According to r²SCAN, BaLa2Si6 [P6/mmm] has a width of hyperbolic range of 0.00 eV and a mean interband ε2 from 800 to 2500 nm of 40. According to r²SCAN, Ca$_5$Pd$_6$Ag intermetallic [Immm] has a width of hyperbolic range of 0.00 eV and a mean interband ε2 from 800 to 2500 nm of 29.